Compound; Symmetry; System; Theory; Result
tungsten molybdenum telluride (WMoTe₄); -; 2D slab, -0.75% in-plane uniaxial strain perpendicular to the shortest lattice vector; PBEsol; electron affinity 3.63 eV
Ba₂GaFeO₄F₂; I4/mmm, tetragonal; -; PBE; "density of states within about 0.2 eV of the Fermi level 0.401 states/eV per atom; spin polarisation near the Fermi level -64.95 %; largest spin moment on one atom 3.541 μB"
PtNiGeSi; Pm, monoclinic; at a pressure of 10 GPa; WC; density of states within about 0.2 eV of the Fermi level 0.328 states/eV per atom
BaSrZr2O6; P4/mmm; -; LDA; formation energy -3.79 eV per atom
tin oxide (SnO₂); P4₂/nmc, tetragonal; -; PBE; hole mass (harmonic mean over directions) 1.065 m_e
cobalt nickel silicide (Co₃NiSi₈); R3̄m, rhombohedral; biaxially strained by +1% in the (101̄0) plane; PET-OMat-S (machine-learned potential); volume 13.0 Å³ per atom
Al₄PN₃; P4̄3m, cubic; -; LDA; "Vickers hardness (empirical estimate) 12.97 GPa; longitudinal speed of sound in a polycrystal 9.536 km/s; transverse speed of sound in a polycrystal 5.309 km/s; elastic Debye temperature 762.0 K"
Ga₂SeTe₂; R3̄m, rhombohedral; -; rev-vdW-DF2; volume 25.0 Å³ per atom